First-principles data

compound	symmetry	case	functional	centre-to-centre vertical distance between the film's highest and lowest atoms other than hydrogen [Å]	d_min (non-H atoms only) [Å]
Ge₅Si	Imm2	(100) slab, 6.0 Å film, hydrogen-capped	PBEsol	3.935	2.391